DFT results

According to r2SCAN, cubic K2B6H6 (#225) has a scattering efficiency of the strongest Raman line between 1800 and 2800 cm⁻¹ of 129.6 10⁻⁹ per cm and steradian.
According to r2SCAN, trigonal Mg2RuH6 (#147) has a scattering efficiency of the strongest Raman line between 1800 and 2800 cm⁻¹ of 432.3 10⁻⁹ per cm and steradian.
According to r2SCAN, cubic Na2PtH6 (#225) has a scattering efficiency of the strongest Raman line between 1800 and 2800 cm⁻¹ of 764.9 10⁻⁹ per cm and steradian.